First-principles data

IrCoZn6 [Pmm2] was studied in AM05, where its DOS within ~0.4 eV of EF equals 0.437 states/eV per atom.
Within HSE06+D3(BJ), the Se_S defect (site 4 of 7) in ordered Hf0.75Zr0.25S1.75Te0.25 [P3m1] (1 out of 28) is found to have a DOS within ~0.4 eV of EF of 0.125 states/eV per atom.
The Vac_La^× defect in MgLaPtGe2 [I-4m2] (supercell size: 25 atoms) was studied in HSE06, where its DOS within ~0.4 eV of EF equals 0.247 states/eV per atom.
Bi substituting for Sn in Cu7Sn [Fm-3m] (1 in 4) was studied in LDA, where its DOS within ~0.4 eV of EF equals 0.304 states/eV per atom.